When the bimolecular oxidative-addition reaction between RhCl(PF3)2(g) and CH3OH(g) producing RhH(CH3O)Cl(PF3)2(g) is calculated with PW6B95-D3(BJ)//ωB97X-D3(BJ) (remark: the same calculation in ωB97M-V missed its lab check on transition metals' reaction enthalpies; a species has a lower, rearranged form), the Δ_rH(298 K) is 26.4 kJ/mol. We ran r2SCAN+rVV10//rev-vdW-DF2 on the reaction CH3C(CH)CHC(CH2)CH2* → CH3C(C)CHC(CH2)CH2* + H* on Ru(10-15) (remark: the same calculation in rev-vdW-DF2 missed its lab check) and found that its E_a from the adsorbed reactant is 0.16 eV. We ran ωB97M-V//ωB97X-D3(BJ) on gaseous BCl2(NMe3) (name: dichloro(trimethylamine)boron) and found that its E(cation//cation) − E(cation//neutral) is -1.20 eV. We ran r2SCAN+rVV10//rev-vdW-DF2 on HF adsorbed on Mo(321) precovered with 10.8 F per nm² (1.11 nm² cell) (remark: the same calculation in rev-vdW-DF2 missed its lab check on clean surfaces) and found that its adsorption energy, with more negative values meaning stronger binding is -0.34 eV. We ran DFT-r2SCAN on trisilicon tetranitride [#176] (β-Si3N4 type, [10-10] tension, other stress components relaxed) and found that its tensile Cauchy stress σ at a strain of 22.5% is 60.6 GPa. We ran DFT-r2SCAN on an O atom (bonded to 1 Ga and 2 Zn; 3.89 Å from the defect) at interstitial H (charge -1; as a hydroxyl; nearest metals Zn at 2.5 Å, Zn at 2.5 Å, Zn at 2.6 Å, Zn at 2.6 Å and Zn at 3.1 Å) in a-Ga-Zn-O (cation ratio Ga:Zn = 1:5) (remark: such values missed their lab check; a learned potential made the glass; metals trap two of the electrons, and in HSE06 such forms are almost never as stable as charge +1; includes a lasting rearrangement of the glass) and found that its C_Q (e²qQ/h) of ¹⁷O is 5.04 MHz and its quadrupolar asymmetry is 0.34. We ran ωB97M-V//ωB97X-D3(BJ) on the gas-phase dissociation AsMe2Ph → AsMe2 + Ph (remark: not checked against measurements) and found that its bond dissociation energy D_0 is 3.22 eV. When rock-salt MgO with 4 Be for Mg in 16 formula units (one quasi-random cell, (001) film clamped to the lattice of NbN, space group P1, pseudocubic axes a ≤ b, single domain at 0 K and fixed strain) is calculated with DFT-PBEsol (remark: the same calculation in r2SCAN+rVV10 missed its lab check; the rock-salt cell is far from its ideal form; r2SCAN+rVV10 misses the rise in permittivity seen in real (Be,Mg)O films), the mean zero-frequency dielectric permittivity ε(0) is 13.5, the static out-of-plane permittivity is 10.2, the zero-frequency relative permittivity along a is 12.8, the static permittivity in the b direction is 17.6 and the static permittivity parallel to the c axis is 10.2. When the (201) surface of Al1 Cu1 [#12] (outer planes as cut: AlCu/Al/Al/Al2Cu at depths of 0.0/0.1/0.8/1.6 Å, axes: 12.1 × 4.1 × 6.9 Å) is calculated with RPBE//rev-vdW-DF2 (remark: not checked against measurements), the WF is 4.43 eV. When aqueous-phase Si–Si bond scission by water (aided by HF) in the Si(SiH3)F2-SiH3 cluster model of Si (3 extra explicit H2O, [etchant] = 1 M, associative pathway) is calculated with LC-ωPBE-D3(BJ)/SMD//B3LYP-D4 (remark: this method missed its lab check; the change with temperature is unreliable), the decadic logarithm of the Eyring–Polanyi rate per bond in s⁻¹ at 80 °C with etchant at 1 mol dm⁻³ is -5.0. When a free-standing (011) film of 8 cation layers cut from monoclinic (P21/c) Hf0.5Zr0.5O2 (Hf and Zr in alternate planes, with 1 H2O taken up on each face per 38 Å² cell) is calculated with r2SCAN+rVV10 (remark: not checked against measurements; sensitive to the arrangement of H; the k-mesh can miss a band edge), the average bulk-based EA of the two surfaces is 1.90 eV. When hydrolytic Si–N scission mediated by aqueous NH3 in a Si(NH2)3-NHSiH3 cluster representing silicon nitride (3 extra explicit H2O, [etchant] = 1 M, associative pathway) is calculated with ωB97M-V/SMD//B3LYP-D4 (remark: this method missed its lab check; ωB97M-V's Si-N barriers are far below those from measured etch rates), the largest free energy barrier at 25 °C measured from the reactants or any preceding minimum is 69.9 kJ/mol, the decadic logarithm of the Eyring–Polanyi rate per bond in s⁻¹ at 25 °C with etchant at 1 mol dm⁻³ is 0.5 and the log k_2 (Eyring, per bond, k_2 in M⁻¹ s⁻¹, 25 °C, infinite dilution) is 0.5. We ran RPBE-D3//r2SCAN+rVV10 on N2H4 adsorbed on amorphous InGaZnO4 with 6.9 OH per nm² (coverage 0.86 per nm², intact) (remark: not checked against measurements; one small patch, and a learned potential made the glass; the surface is metastable, as it has a lower form) and found that its E_ad (negative values indicate attraction to the surface) is -1.20 eV. We ran ωB97M-V//ωB97X-D3(BJ) on the gas-phase dissociative electron attachment e⁻ + Sc(OMe)2 → Sc(OMe)⁻ + OCH3 (remark: not checked against measurements) and found that its reaction threshold energy from thermochemistry at 0 K is 4.05 eV. When the antiphase boundary on (112) in AlP [F-43m] (after sliding sideways from the ideal structure, mean of two inequivalent boundaries) is calculated with LDA on r2SCAN geometries (remark: not checked against measurements; the two boundaries charge each other, so it depends on their spacing), the planar fault energy is 1324 mJ/m². We ran ωB97M(2)//PBE0-D3(BJ) on the gas-phase reaction SnCl4(OMe2) → SnCl4 + Me2O (remark: not checked against measurements) and found that its bond dissociation enthalpy at 298 K is 36.9 kJ/mol. We ran r2SCAN+rVV10 on the band of the wag of SiH2 bonded to C and Si (mixed with the rock of CH3 bonded to Si; Si-C stretch of CH3 bonded to Si; one mode per cell) at the reacting site after the step SiH3CH3(g) → SiH2CH3* + H* (at an adatom and the nearest rest atom (bare Si and bare Si)) on clean Si(111)-2×2 with adatoms (1.5 nm² cell) (remark: not checked against measurements; this method's intensities are noisy on Si and Ge, and weak ones by twofold or more; the product may have lower forms) and found that its surface-normal component of the infrared intensity per cell is 3.5 km/mol. When V_O defect in amorphous In-Zn oxide, In/Zn = 1/1 (structure 2, 162 atoms per cell) is calculated with DFT-HSE06 (remark: a learned potential made the glass; not checked against measurements; the RPA puts such levels lower in energy), the (+2/0) charge transition level below the conduction band minimum, between the most stable site of each charge state is -0.24 eV. When the aqueous reaction SiF3-NHSi(OH)3 + OH⁻ (Si–N scission, SiN_x cluster model) (3 extra explicit H2O, [etchant] = 1 M, associative pathway) is calculated with LC-ωPBE-D3(BJ)/SMD//B3LYP-D4 (remark: this method missed its lab check; the change with temperature is unreliable; ωB97M-V's Si-N barriers are far below those from measured etch rates), the decadic logarithm of the Eyring–Polanyi rate per bond in s⁻¹ at 80 °C with etchant at 1 mol dm⁻³ is 3.4. We ran r2SCAN+rVV10 on the band of the symmetric C-H stretch of CH3 bonded to Si (3 modes per cell) at the reacting site after the step O-H* + SiMe3(NMe2) → O-SiMe3* + HNMe2 on (0001)-oriented SiC (4H polytype) with one OH bonded to each uppermost silicon atom (A_cell = 1.0 nm²) (remark: an idealized termination; the product may have lower forms) and found that its harmonic vibrational frequency of the band's lowest mode is 3011 cm-1 and its position of the band's highest-lying mode in the harmonic approximation is 3020 cm-1. When bulk ZnO (P63mc) in which hydrogen occupies 6.25% of the oxygen positions (impurity density 2.6×10²¹ cm⁻³) (without spin-orbit coupling, r2SCAN cell size and shape kept as before doping, periodically spaced neutral dopants, local point group 3m) is calculated with LAK on r2SCAN geometries (remark: not checked against measurements; another form is close in energy, and other methods may prefer it), the change in energy with doping of the lowest level arising from valence band edge splitting is -0.562 eV, the spectral weight carried by the lowest component of the split valence band maximum is 8 %, the dopant-induced energy shift of the second-lowest-lying state split from the valence-band edge is -0.047 eV and the spectral weight carried by the second-lowest component of the split valence band maximum is 76 %. When a N-site vacancy (VN) in cubic boron nitride (charge 0, spin 1/2, about D2d symmetry, nucleus: N with 4 B at 1.56 to 1.60 Å, 1.6 Å from the atom with the most spin, mean of 4 alike) is calculated with r2SCAN on HSE06 geometries, the ¹⁴N nuclear quadrupole coupling constant is 0.52 MHz and the net unpaired spin inside the atomic Voronoi polyhedron is -0.002 electrons. When N out-diffusion at the W(110) surface (from the preferred subsurface site in the top 2.15 Å to the preferred adsorption site, at 1.8 N atoms per nm²) is calculated with RPBE + harmonic transition-state theory on rescaled rev-vdW-DF2 geometries and vibrations, the log₁₀ rate constant (s⁻¹) at 200 °C is 11.8, the log₁₀ rate constant (s⁻¹) at 300 °C is 12.0 and the log₁₀ rate constant (s⁻¹) at 400 °C is 12.1. When SiH3OCH(CH3)2 adsorbed on C54-TiSi2(111) with Si termination is calculated with detailed balance with unit sticking on rev-vdW-DF2 (remark: this method missed its lab check on binding energies), the log10(k_d/s⁻¹) for desorption at 200 °C is 10.5, the log10(k_d/s⁻¹) for desorption at 300 °C is 11.7 and the log10(k_d/s⁻¹) for desorption at 400 °C is 12.5. When substitutional Nb on the Al site (NbAl) in alpha-aluminum(III) oxide [#167] (charge state +2, free-carrier scattering neglected, defect concentration 1 × 10²⁰ cm⁻³, directionally averaged) is calculated with HSE06 (partly with r2SCAN force constants) + T-matrix and Boltzmann transport (remark: the same calculation in r2SCAN missed its lab check on dopants that give free carriers; the defect's scattering is probably a little low; may not be converged in the phonon mesh), the lattice thermal conductivity at 300 K with defect scattering from force-constant changes only is 31.0 W/m-K. We ran DFT-r2SCAN on an O atom (bonded to 3 Ga; 2.61 Å from the defect) at an O vacancy holding one H (charge -1; as H on metal; the missing O was bonded to 2 Ga and 1 Zn; nearest metals Ga at 1.2 Å, Ga at 1.8 Å, Zn at 2.5 Å, Ga at 3.3 Å and Ga at 3.3 Å) in amorphous Ga-Zn oxide (Ga:Zn = 5:1) (remark: not checked against measurements; a learned potential made the glass; metals trap two of the electrons, and in HSE06 such forms are almost never as stable as charge +1; without the cell's charged background, about 0.2 eV higher per unit of positive charge; with the core hole its sign may differ) and found that its initial-state chemical shift of the O 1s binding energy from its mean in the defect-free film is 0.50 eV and its initial-state O 1s core-level shift (CLS) from the same atom's binding energy in the pristine structure is 0.07 eV. We ran PBEsol on r2SCAN+rVV10 geometries on a free-standing (011) film of 8 cation layers cut from polar orthorhombic (Pca21) HfO2 (polar axis c, with 3 H2O taken up on each face per 37 Å² cell) (remark: not checked against measurements; sensitive to the arrangement of H) and found that its vacuum level of the positively polarized surface relative to the negatively polarized surface is -2.26 eV. We ran DFT-r2SCAN on N-substituted O site in an a-Al2O3 layer stack contacted by TaN(001) electrodes (2.1 Å from the outermost atomic plane of the electrode at interface 1, coordinated by 2 Al and 1 Ta, 8.0×10¹³ cm⁻²) (remark: one site in one model; not checked against measurements) and found that its E^f at E_F of the metal electrode, vs. N2 and O2 molecules is 2.69 eV. When the reaction H* + H* → H2(g) (recombinative desorption) at neighbouring atoms of two dimers in one row (Ge-H and Ge-H) on H-covered Si0.5Ge0.5(001)-2×1, strained to the lattice of Si (−2.0%) (2.36 nm² cell) is calculated with r2SCAN+rVV10 (remark: this method missed its lab check on barriers; no saddle was found; one random arrangement of the alloy), the activation energy is 1.75 eV. When the aqueous cleavage of the B-O bond of [B(OH)3-OH]⁻ by H2O2 (keeping its O-O bond) (3 further explicit waters, etchant at 1 mol/L, dissociative path) is calculated with ωB97M-V/SMD//B3LYP-D4 (remark: this method missed its lab check), the gas-phase ΔE_el part of the activation Gibbs energy at 25 °C is -147.7 kJ/mol, the continuum solvation contribution to ΔG‡ at 25 °C is 139.9 kJ/mol, the zero-point correction to the Gibbs free energy barrier at 25 °C is 5.6 kJ/mol, the thermal enthalpy correction to ΔG‡ (excluding ZPE) at 25 °C is -2.0 kJ/mol and the entropic contribution (−TΔS‡) to the Gibbs free energy of activation at 25 °C is 52.7 kJ/mol. When an O atom (bonded to 2 In and 2 Zn at 1.99 to 2.18 Å) in a-In–Ga–Zn–O with cation ratio In:Ga:Zn = 1:1:4 (quenched sample no. 4, free of defects) is calculated with r2SCAN with semicore states (remark: such values missed their lab check; a learned potential made the glass; the sign means little, as η is near 1), the C_Q (e²qQ/h) of ¹⁷O is -2.03 MHz. When the aqueous equilibrium [Zn(H2O)6]²⁺ + C2H4O7P2⁴⁻ ⇌ [Zn(C2H4O7P2)(H2O)3]²⁻ + 3 H2O (ligand, in any protonation state: 1-hydroxyethane-1,1-diphosphonate) is calculated with ωB97M-V/C-PCM//B3LYP-D4 with no outer waters (remark: the same calculation in ωB97M-V/SMD missed its lab check), the log10 of the complex formation constant at 25 °C is 43.4.